At the DFT (r2SCAN) level, Au3Sr2As (Fmmm, orthorhombic) shows a plasma frequency of 3.10 eV, an rms band velocity at the Fermi level of 5.32 ×10⁵ m/s, a ρλ of 33.4 ×10⁻¹⁶ Ω m², an ωp,min of 0.88 eV, a Drude plasma energy (maximum over directions) of 3.83 eV and a ρλ along the most favorable axis of 21.7 ×10⁻¹⁶ Ω m².
At the DFT (r2SCAN) level, NiAu6Zn (P4/mmm) shows a plasma frequency of 6.35 eV, an rms band velocity at the Fermi level of 8.03 ×10⁵ m/s, a ρλ of 10.4 ×10⁻¹⁶ Ω m², an ωp,min of 6.07 eV, a Drude plasma energy (maximum over directions) of 6.86 eV and a ρλ along the most favorable axis of 9.41 ×10⁻¹⁶ Ω m².